Computed values

Compound & Symmetry & Functional & Result \\
\hline
HfCu2 & I4/mmm & r2SCAN meta-GGA & ΔH$_{f}$ -0.12 eV/atom \\
tetragonal Nb$_{5}$Si$_{3}$ & I4/mcm & r2SCAN meta-GGA & interband ε$_{2}$ at 3 eV 16; interband ε$_{2}$ at 5 eV 11 \\
Fe2PdI8 & C2/m & HSE06 hybrid DFT & largest absolute integrated magnetization in any Fe atomic sphere 3.84 μ_B; largest absolute integrated magnetization in any I atomic sphere 0.15 μ_B \\
Ba3Si2P4 & C2/c & r²SCAN+rVV10 & b-axis electron effective mass 0.29 m_0; effective mass m$_{n}$* for electrons 8° away from the a axis 0.34 m_0; electron effective mass m$_{e}$* at 8° from the (001) normal 2.1 m_0 \\
Ho3Pd2Ga9 & Immm & r2SCAN meta-GGA & absorptive part ε$_{2}$ of the interband dielectric function averaged from 800 to 2500 nm 39 \\
hexagonal Sc$_{2}$Mn$_{12}$GaGe$_{11}$ & P$\bar{6}$m2 & r2SCAN meta-GGA & Sc-3d N(E$_{F}$) per eV per Sc atom 0.37; Mn-3d N(E$_{F}$) per eV per Mn atom 0.44; Ga-4s N(E$_{F}$) per eV per Ga atom 0.007; Ga-4p N(E$_{F}$) per eV per Ga atom 0.16; Ge-4s N(E$_{F}$) per eV per Ge atom 0.010; Ge-4p N(E$_{F}$) per eV per Ge atom 0.12 \\
TaCoZn2 & P4mm & r2SCAN meta-GGA & d$_{NN}$(Co–Zn) 2.50 angstrom; d$_{NN}$(Ta–Co) 2.63 angstrom; Zn–Zn nearest-neighbor distance 2.65 angstrom \\
cubic Ru$_{3}$Ge$_{7}$ & Im$\bar{3}$m & r2SCAN meta-GGA & elastic tensor component C$_{11}$ 244 GPa; elastic tensor component C$_{12}$ 98.7 GPa; elastic tensor component C$_{44}$ 15.6 GPa \\